Simulation summary

- bare Ru(0001), reaction Ru(tmm)(CO)3 → Ru(tmm)(CO)2* + CO* (Ru(tmm)(CO)3 = tricarbonyl(trimethylenemethane)ruthenium) at a full inhibitor layer of CF3COOH (bound by CF3COOH → C2O2F3* + ½ H2; 6.3 per nm²), 1.57 nm² cell, gas at 10 Pa: transition-state theory on r2SCAN+rVV10 (remark: not checked against measurements; a structure isn't fully relaxed; a surface atom is drawn up, over an unknown barrier; from a constrained structure, not a true saddle; its electronic state is in doubt; other bonds change too; the inhibitors move aside, over an unknown barrier; the top may be a constrained point on the way into the layer; with estimated vibrations) log10 of the pre-exponential factor for the reaction from the adsorbed state in s⁻¹ at 250 °C 12.5, log10 of the first-order rate constant for reaction of the adsorbed species, in s⁻¹, at 250 °C -45.1
- atomic H adsorbed on Co/Si-terminated CoSi(100) precovered with 15.4 Si per nm², 1.17 nm² cell: rev-vdW-DF2 (remark: this method missed its lab check on clean surfaces; the surface itself rearranges; the layer rearranges into a higher form than its reference, and a lower one may exist) formation energy with H$_{2}$(g) as the reference state -0.42 eV, adsorption energy difference from the bare surface (positive if weaker) -0.20 eV
- HF/InP(110) (6.1 molecules nm⁻² adsorbed on the clean surface), periodic surface cell, 1.47 nm² in area: r2SCAN+rVV10 mean Bader charge (added F bonded to 1 H and 1 In) -0.77 e, mean F-In bond length (added F bonded to 1 H and 1 In) 2.192 Å, mean F-H bond length (added F bonded to 1 H and 1 In) 1.132 Å
- Si3Ge (P-4m2) with Bi on 2.08% of the Si sites (7.5×10²⁰ cm⁻³), ordered alloy, periodic array of neutral dopants, site beside 2 Si and 2 Ge, at the undoped r2SCAN lattice, site symmetry mm2, no spin-orbit coupling: HSE06 on r2SCAN geometries (remark: this method missed its lab check; another form is close in energy, and other methods may prefer it; the sampled k-points may miss some valleys) optical mass of the pristine host at the same free-electron density with compensating jellium 0.428 mₑ, unscreened Drude plasma energy with the dopants replaced by jellium at the same free-electron density 1.56 eV
- the aqueous cleavage of the Zn-O bond of Zn(OH)(H2O)2-OSn(OH)3 (a cluster model of an oxide of In, Ga, Zn or Sn, such as IGZO or ITO) by H3PO4, 3 further explicit waters, etchant at 1 mol/L, a path on which the metal first binds the new group: ωB97M-V/C-PCM//B3LYP-D4 (remark: this method missed its lab check; the change with temperature is unreliable; the metal has fewer neighbors than in many solids, so may react far more easily than its film; the metal may hold too few waters; ωB97M-V's barriers on metals are below measured ones; forms with a further bridge, which can be much lower, were left out) per-bond log10 TST rate (rate in s⁻¹) for 1 M etchant at T = 80 °C 9.8, per-bond log10 TST rate (rate in s⁻¹) for 1 M etchant at T = 160 °C 10.4
- reaction Mo((CH3)3CN)(NH3)* → Mo((CH3)3CN)* + NH3* on Mo/N-terminated β-Mo2N(001): RPBE//rev-vdW-DF2 activation barrier relative to the adsorbed reactant 0.72 eV
- amorphous InGaZnO$_{4}$, O atom (bonded to 3 In and 1 Zn at 1.92 to 2.32 Å), no defects, quench #2: r2SCAN with semicore states (remark: such values missed their lab check; a learned potential made the glass) C_Q(¹⁷O) 4.89 MHz
- beta-trisilicon tetranitride [P6$_{3}$/m, No. 176], Sb substitutional on N (SbN), charge -2, on the N site with 3 Si at 1.73 to 1.74 Å, atom: Si with 2 N at 1.74 to 1.80 Å, 1 Sb at 2.37 Å and 1 Si at 2.43 Å, 1.6 Å from the defect: PBEsol ΔSCF on r2SCAN geometries (remark: such values missed their lab check; the frozen core may make Si's shifts 10 to 20% too large) Si 2p binding energy shift with respect to the pristine bulk -3.29 eV
- clean Mo(110) surface, F atom (bonded to 3 Mo of the surface; one of 2 alike) of reacted MoF6 (split into F4Mo (on Mo) and 2 × F (on Mo)), coverage 0.89 × 10¹⁴ cm⁻²: r2SCAN on r2SCAN+rVV10 geometries (remark: other products may be lower) atoms-in-molecules (AIM) charge on F in the ground state -0.75 e, Bader charge of F with the core hole (hole charge included) -0.08 e, Bader electrons gained by the adsorbate upon core-hole creation (overestimates the charge transfer) 0.37
- N_O defect in a-Ga-Zn-O (Ga/Zn = 1/1), O site, original bond lengths 1.83 Å (Ga) and 1.97, 2.07, 2.31 Å (Zn): r²SCAN (remark: a learned potential made the glass; not checked against measurements, and a related check on crystals missed; a single hole may be bound too weakly; one site in one model) defect correlation energy U_eff 0.57 eV
- reaction Sc(MeCp)3(g) + 3 Al(CH3CH(CH2)CH3)3(g) → Al3Sc(s) + 3 cyclo[C(CH2)CHCHCHCH](g) + 9 CH3C(CH2)CH3(g) + 6 H2(g): optB88-vdW//rev-vdW-DF2 (remark: this method missed its lab check, putting depositions too far uphill) reaction energy from total electronic energies 12.05 eV, ΔG at 200 °C with each gas at 1 bar 0.52 eV, ΔG at 300 °C with each gas at 1 bar -1.50 eV, ΔG at 400 °C with each gas at 1 bar -3.54 eV
- bare Pnma-NiSi(010) (shortest cell edge along b), O atom (in OH; bonded to H, and to Si of the surface; accepting an H bond from O) of reacted H2O2 (split into 2 × OH (on Si)), coverage 0.89 × 10¹⁴ cm⁻²: RPBE ΔSCF on r2SCAN+rVV10 geometries (remark: not checked against measurements; the thin slab distorts; the surface is metastable, as it has a lower form; other products may be lower) O 1s binding energy plus the adsorbate-free surface's work function, minus the 1s binding energy of O bonded to H and O in gas-phase H$_{2}$O$_{2}$ -4.32 eV
- reaction TiBr* + H* → Ti* + HBr* on Si-terminated TiSi(210) (axes b < c < a): rev-vdW-DF2 (remark: this method puts whole depositions too far uphill) reaction energy E$_{rxn}$, non-interacting separate adsorbates 2.31 eV
- amorphous phase of In-Ga-Zn-O with 4:1:1 cation stoichiometry, O atom (bonded to 3 In and 1 Ga; 3.53 Å from the defect) at an O vacancy (charge +2; the missing O was bonded to 3 In and 1 Ga; nearest metals Ga at 1.6 Å, In at 2.1 Å, In at 2.5 Å, In at 2.8 Å and In at 3.3 Å): r²SCAN (remark: not checked against measurements; a learned potential made the glass; without the cell's charged background, about 0.2 eV higher per unit of positive charge; with the core hole its sign may differ) ΔE$_{B}$(O 1s, initial state) with respect to the pristine-film O average 0.17 eV, initial-state ΔBE(O 1s) vs. the same atom without the defect -0.04 eV
- one F atom replacing one O atom in amorphous In-Ga-Zn oxide (In:Ga:Zn atomic ratio 2:1:3), site: O, original coordination: 4 In (2.15, 2.18, 2.22, 2.28 Å): HISS (remark: a learned potential made the glass; not checked against measurements; one site in one model; includes a lasting rearrangement of the glass) (+/-) CTL below the CBM -1.01 eV
- the gas-phase dissociative electron attachment e⁻ + HfF2(NMe2)2 → HfF(NMe2)2 + F⁻: B2GP-PLYP-D3(BJ)//ωB97X-D3(BJ) (remark: not checked against measurements) thermochemical reaction threshold ΔE(0 K) 3.62 eV
- electron-induced ionization and fragmentation of an isolated Al(O$_{2}$CH) molecule into atomic aluminum and a rearranged O$_{2}$CH⁺ ion (2 outgoing electrons): B2GP-PLYP-D3(BJ)//ωB97X-D3(BJ) (remark: not checked against measurements) thermochemical reaction threshold ΔE(0 K) 12.84 eV
- first transition state of Ga-Sb bond breaking in the aqueous etching of GaSb by HF (modeled with the GaCl$_{2}$(H$_{2}$O)-SbH$_{2}$ cluster), 3 further explicit waters, etchant at 1 mol/L, a path on which the metal first binds the new group; at this point: Ga-F forms and H transfer: ωB97M-V/SMD//B3LYP-D4 WBI(Ga–Sb_leaving) 0.97, IAO-derived charge of the gallium center 0.65 e, IAO partial charge of the leaving antimony atom 0.17 e, WBI(Ga–F, forming) 0.25
- 4H-SiC [P63mc], Li on Si's site, 4H polytype, quasi-cubic (k) Si site, neutral, 3 unpaired electrons, 1e20 defects/cm³, averaged over directions: PBEsol (partly with r2SCAN force constants) + T-matrix and Boltzmann transport (remark: the same calculation in r2SCAN missed its lab check; leaves out scattering by the defect's spin or reorientation; the change in the bonds probably reaches beyond the atoms calculated; from a small supercell, whose images affect the defect strongly) κ$_{L}$ (300 K, boundary MFP 20 nm) 22.6 W/m-K, κ$_{L}$ (300 K, boundary MFP 100 nm) 46.0 W/m-K, κ$_{L}$ (300 K, boundary MFP 1000 nm) 85.6 W/m-K
- OH-terminated α-cristobalite SiO$_{2}$(101), 4.9 single SiOH/nm², reaction O-HfCl2(OH)* + H2O → O-HfCl(OH)2* + HCl (co-reactant's ligand exchange; following O-H* + HfCl4 → O-HfCl3* + HCl and then O-HfCl3* + H2O → O-HfCl2(OH)* + HCl; the grafted Hf is bonded to one O and one OH of the surface), slab model with a 1.63 nm² lateral cell: r2SCAN+rVV10 length of the newly formed Hf-O bond in the product 1.89 angstrom
- germanium on the boron site in freestanding monolayer h-BN: r2SCAN+rVV10 (remark: the conduction band edge is a weakly bound state; such values missed their lab check) donor ionization energy (+/0) 4.94 eV, (0/-) CTL below the CBM 2.44 eV
- SiH3(NEt2) adsorbed on fluorinated monoclinic HfO2(-111), with 18.3 F per nm², coverage 0.76 per nm², intact: r2SCAN+rVV10 (remark: the surface is metastable, as it has a lower form; a bond of the surface opens) adsorbate charge state from Bader charge analysis (net charge, electron gain negative) 0.16 e, shift in the local vacuum level above the surface upon adsorption -0.67 eV
- amorphous phase of In-Ga-Zn-O with 1:1:2 cation stoichiometry, O atom (bonded to 2 Ga and 1 Zn; 3.57 Å from the defect) at an O vacancy (charge 0; the missing O was bonded to 1 In and 2 Ga; nearest metals Ga at 1.5 Å, Ga at 1.6 Å, In at 2.3 Å, Zn at 3.1 Å and Ga at 3.4 Å): r²SCAN (remark: not checked against measurements; a learned potential made the glass; with the core hole its sign may differ) ΔE$_{B}$(O 1s, initial state) with respect to the pristine-film O average 0.02 eV, initial-state ΔBE(O 1s) vs. the same atom without the defect 0.00 eV
- amorphous phase of In-Ga-Zn-O with 1:1:4 cation stoichiometry, O atom (bonded to 1 In and 3 Zn at 1.97 to 2.21 Å), no defects, quench #2: r²SCAN (remark: such values missed their lab check; a learned potential made the glass) C_Q(¹⁷O) -2.38 MHz, asymmetry parameter η of the electric field gradient tensor 0.39
- the reaction Rh(C2H4)2(acac)(g) + 9/4 HCHO(g) → Rh(s) + 7/2 C2H4(g) + 17/4 CO(g) + 11/4 H2(g), acac: acetylacetonate: CCSD(T) with measured sublimation enthalpies ΔH_298K for the reaction 2.11 eV
- Si(100)-(2×1), with one OH and one H on each dimer, and every OH on the same side of the row, then modified (OH replaced by F: 0.8 per nm²), recoil ejection of F from the surface, kick along the outward normal to the F atom, which has 1 F-Si bond to the surface and lies 0.59 Å below the highest atom, 1.18 nm² cell at 0 K: r²SCAN (remark: Bader's method divides the host's own bonds unreliably) mean Bader charge on the bonded Si neighbors before the kick 0.81 e
- gas-phase dissociative electron attachment e⁻ + Hf(NH2)2(NMe2)2 → Hf(NH2)2(NMe2) + NMe2⁻: ωB97M-V//ωB97X-D3(BJ) (remark: not checked against measurements) thermochemical reaction threshold ΔE(0 K) 3.62 eV
- tetragonal LaIr$_{4}$B$_{4}$ [P4$_{2}$/n, No. 86], at the r2SCAN equilibrium geometry: r2SCAN+SOC average Fermi velocity 3.29 ×10⁵ m/s
- acac* + H$_{2}$O* → Hacac* + OH* on Ni(111), Hacac: acetylacetone (enol), acac: acetylacetonate: RPBE//rev-vdW-DF2 activation energy relative to the separately adsorbed reactants 0.37 eV
- m-zirconium oxide, pair made of a Si substitutional on Zr and a N substitutional on O (SiZr–NO), charge state -1, at the O site coordinated by 4 Zr at 2.15–2.27 Å: r²SCAN (remark: such values missed their lab check) initial-state O 1s BE shift vs. pristine bulk (one atom, 1.9 Å from defect center) 0.18 eV, initial-state O 1s BE shift vs. pristine bulk (one atom, 2.1 Å from defect center) 0.24 eV, initial-state O 1s BE shift vs. pristine bulk (one atom, 2.4 Å from defect center) 0.19 eV, O 1s binding energy shift from the defect-free crystal in the initial-state approximation, for one atom 2.7 Å from the defect centre (lower value of 2 site types at this distance) -0.76 eV, initial-state O 1s core-level shift (CLS, binding-energy scale) from pristine bulk for one atom in the shell 2.7 Å from the defect center, higher in value of the shell's 2 site classes -0.68 eV, initial-state O 1s BE shift vs. pristine bulk (one atom, 3.1 Å from defect center) -0.10 eV
- gas-phase reaction Y(acnac)3 → Y(acnac)2 + acnac, acnac: 4-methylamino-3-penten-2-onato: ωB97M-V//PBE0-D3(BJ) (remark: not checked against measurements; the functionals disagree widely) BDE at 298 K 519.2 kJ/mol, Gibbs free energy of reaction at 298 K and 1 bar 454 kJ/mol, Gibbs free energy of reaction at 500 K and 1 bar 408 kJ/mol, Gibbs free energy of reaction at 700 K and 1 bar 363 kJ/mol
- dangling bond on an N atom bonded to two Si, near the Si$_{2}$N$_{2}$O–Si(001) interface, depth 4.7 Å from interface 2 into amorphous Si$_{2}$N$_{2}$O, E$_{F}$ at VBM(Si), relative to gas-phase H$_{2}$ molecules: HSE (remark: one site in one model; not checked against measurements) defect formation energy from the H-passivated site, charge state 0 2.86 eV, defect formation energy from the H-passivated site, charge state -1 2.53 eV